{"compound": "low quartz (silica)", "method": "PBE", "structural energy difference relative to the P41212 form [meV atom⁻¹]": 7.68}